Calculated properties

According to transition-state theory on optB88-vdW//r2SCAN+rVV10, the reaction HfI4 → HfI3* + I* at a full inhibitor layer of acetic acid (bound by AcOH → C2H3O2* + ½ H2; 6.7 per nm²), less one molecule per cell, on clean copper (111) surface (1.48 nm² slab cell, gas phase at 10 Pa) (remark: not checked against measurements; from a constrained structure, not a true saddle; the inhibitors move aside, over an unknown barrier; the top may be a constrained point on the way into the layer; with estimated vibrations) has a Arrhenius activation energy of the reaction from the adsorbed state (250 °C) of 0.88 eV, a log10 of the rate constant of the reaction from the adsorbed state in s⁻¹ (250 °C) of 5.6, a log10 of the reverse rate constant in s⁻¹ (250 °C) of -11.5 and a log10 of the reaction probability per collision (250 °C) of -5.1. According to transition-state theory on optB88-vdW//r2SCAN+rVV10, the reaction Ru(tmm)(CO)3 → Ru(tmm)(CO)2* + CO* (Ru(tmm)(CO)3 = tricarbonyl(trimethylenemethane)ruthenium) at a full inhibitor layer of 3-hexyne (bound by hexyne → C6H9* + ½ H2; 3.2 per nm²), less one molecule per cell, on bare Ru(0001) (1.57 nm² cell, gas at 10 Pa) (remark: not checked against measurements; from a constrained structure, not a true saddle; the inhibitors move aside, over an unknown barrier; the top may be a constrained point on the way into the layer; with estimated vibrations) has a Arrhenius activation energy of the reaction from the adsorbed state (250 °C) of 1.46 eV, a log10 of the rate constant of the reaction from the adsorbed state in s⁻¹ (250 °C) of -1.2, a log10 of the reverse rate constant in s⁻¹ (250 °C) of -11.4 and a log10 of the reaction probability per collision (250 °C) of -14.0. At the transition-state theory on r2SCAN+rVV10 level, the reaction [CH3O]* + Ru(PhEt)(Et-chd) → [CH3O]Ru(PhEt)* + Et-chd (Ru(PhEt)(Et-chd) = (1-ethyl-1,4-cyclohexadiene)(ethylbenzene)ruthenium) at a full inhibitor layer of trimethoxy(propyl)silane (bound by Si(nPr)(OMe)3 → SiC5H13O2* + CH3O*; 1.7 per nm²) on bare TiN(100) surface (1.78 nm² slab cell, gas phase at 10 Pa) (remark: not checked against measurements; a spectator ligand has slipped on or left its metal; from a constrained structure, not a true saddle; its electronic state is in doubt; with estimated vibrations) shows a Arrhenius activation energy of the reaction from the adsorbed state (250 °C) of 2.37 eV, a log10 of the prefactor of the reaction from the adsorbed state in s⁻¹ (250 °C) of 13.9 and a log10 of the rate constant of the reaction from the adsorbed state in s⁻¹ (250 °C) of -8.9. According to transition-state theory on ωB97M-V//r2SCAN+rVV10, the reaction [CH3O3S]* + Ru(tmm)(CO)3 → [CH3O3S]Ru(tmm)(CO)2* + CO (Ru(tmm)(CO)3 = tricarbonyl(trimethylenemethane)ruthenium) at a full inhibitor layer of methanesulfonic acid (bound by MeSO3H + NH2* → CH3SO3* + NH3; 3.4 per nm²) on a-Si$_{3}$N$_{4}$ surface bearing 4.3 NH$_{2}$ groups and 4.3 NH groups per nm² (1.16 nm² slab cell, gas phase at 10 Pa) (remark: not checked against measurements; an unconfirmed saddle; its edge-sharing tetrahedra may be unusually reactive; one patch of a glass that a learned potential made; the slab has a lower form; with estimated vibrations) has a Arrhenius activation energy of the reaction from the adsorbed state (250 °C) of 1.83 eV, a log10 of the rate constant of the reaction from the adsorbed state in s⁻¹ (250 °C) of -4.1, a log10 of the reverse rate constant in s⁻¹ (250 °C) of 8.5 and a log10 of the reaction probability per collision (250 °C) of -15.6. According to transition-state theory on r2SCAN+rVV10, the reaction O-H* + Ru(EtCp)(dmpd) → O-Ru(EtCp)* + Hdmpd (Ru(EtCp)(dmpd) = (2,4-dimethylpentadienyl)(ethylcyclopentadienyl)ruthenium) at a full inhibitor layer of (dimethylamino)trimethylsilane (bound by SiMe3(NMe2) + H* → SiC3H9* + C2H7N; 0.7 per nm²) on SiOCH, modeled as methylated amorphous SiO$_{2}$ with 2.8 Si-CH$_{3}$ and 1.4 OH per nm² (1.45 nm² slab cell, gas phase at 10 Pa) (remark: not checked against measurements; from a constrained structure, not a true saddle; one patch of a glass that a learned potential made; the slab may have a lower form; the top may be a constrained point on the way into the layer; with estimated vibrations) has a Arrhenius activation energy of the reaction from the adsorbed state (250 °C) of 1.75 eV, a log10 of the prefactor of the reaction from the adsorbed state in s⁻¹ (250 °C) of 13.7, a log10 of the rate constant of the reaction from the adsorbed state in s⁻¹ (250 °C) of -3.1, a log10 of the reverse rate constant in s⁻¹ (250 °C) of 4.7 and a log10 of the reaction probability per collision (250 °C) of -16.6. At the transition-state theory on optB88-vdW//r2SCAN+rVV10 level, the reaction O-H* + HfCp2Cl2 → O-Hf(C5H5)Cl2* + CpH (HfCp2Cl2 = dichlorobis(cyclopentadienyl)hafnium) at a full inhibitor layer of acetic acid (bound by AcOH + OH* → C2H3O2* + H2O; 6.7 per nm²), less one molecule per cell, on a-HfO$_{2}$ with an OH site density of 6.7 sites/nm² (1.19 nm² slab cell, gas phase at 10 Pa) (remark: not checked against measurements; a surface atom is drawn up, over an unknown barrier; from a constrained structure, not a true saddle; one patch of a glass that a learned potential made; the true top may be higher; with estimated vibrations) shows a Arrhenius activation energy of the reaction from the adsorbed state (250 °C) of 1.47 eV, a log10 of the rate constant of the reaction from the adsorbed state in s⁻¹ (250 °C) of -2.6, a log10 of the reverse rate constant in s⁻¹ (250 °C) of -4.6 and a log10 of the reaction probability per collision (250 °C) of -12.0. At the transition-state theory on r2SCAN+rVV10 level, the reaction SiMe3(NMe2) → C5H14NSi* + H* (by C-H scission; SiMe3(NMe2) = (dimethylamino)trimethylsilane) on clean tungsten (110) surface (1.13 nm² slab cell, gas phase at 10 Pa) (remark: this method missed its lab check on sticking probabilities) shows a Arrhenius activation energy of the reaction from the adsorbed state (250 °C) of 0.21 eV, a log10 of the prefactor of the reaction from the adsorbed state in s⁻¹ (250 °C) of 12.1, a log10 of the rate constant of the reaction from the adsorbed state in s⁻¹ (250 °C) of 10.0, a log10 of the reverse rate constant in s⁻¹ (250 °C) of -1.4 and a log10 of the reaction probability per collision (250 °C) of 0.0. At the transition-state theory on HSE06-D3(BJ)//r2SCAN+rVV10 level, the reaction [C4H9S]* + MoO2Cl2 → Cl* + [C4H9S]MoO2Cl at a full inhibitor layer of butanethiol (bound by BuSH + OH* → C4H9S* + H2O; 4.1 per nm²) on amorphous WO$_{3}$ slab with a surface OH density of 4.1 per nm², modeling the native oxide on tungsten (1.46 nm² slab cell, gas phase at 10 Pa) (remark: not checked against measurements; from a constrained structure, not a true saddle; one patch of a glass that a learned potential made; with estimated vibrations) shows a Arrhenius activation energy of the reaction from the adsorbed state (400 °C) of 1.24 eV, a log10 of the rate constant of the reaction from the adsorbed state in s⁻¹ (400 °C) of 3.9, a log10 of the reverse rate constant in s⁻¹ (400 °C) of 5.5 and a log10 of the reaction probability per collision (400 °C) of -7.5. According to transition-state theory on HSE06-D3(BJ)//r2SCAN+rVV10, the reaction C2H3O2* + H2 → AcOH + H* at a full inhibitor layer of acetic acid (bound by AcOH + OH* → C2H3O2* + H2O; 5.4 per nm²) on a-Al$_{2}$O$_{3}$ with an OH site density of 7.2 sites/nm² (1.11 nm² slab cell, gas phase at 10 Pa) (remark: r2SCAN+rVV10 missed its lab check on layers' densities and losses; one patch of a glass that a learned potential made; the reference surface relaxed to a lower form; the slab has a lower form) has a Arrhenius activation energy of the reaction from the adsorbed state (250 °C) of 1.35 eV, a log10 of the rate constant of the reaction from the adsorbed state in s⁻¹ (250 °C) of -2.7, a log10 of the reverse rate constant in s⁻¹ (250 °C) of 12.9 and a log10 of the reaction probability per collision (250 °C) of -15.8.